DFT results

According to the RPA on formation and cohesion (on r2SCAN's orbitals), CoCaC in P42/mmc has an E_coh (RPA) of 4.12 eV per atom.
At the the RPA on formation and cohesion (on r2SCAN's orbitals) level, C49-titanium disilicide shows an E_coh (RPA) of 4.97 eV per atom.
At the the RPA on formation and cohesion (on r2SCAN's orbitals) level, Pd6SnBi2 in I4mm shows an E_coh (RPA) of 3.72 eV per atom.
According to the RPA on formation and cohesion (on r2SCAN's orbitals), CrTiC2 in R-3m has an E_coh (RPA) of 6.02 eV per atom.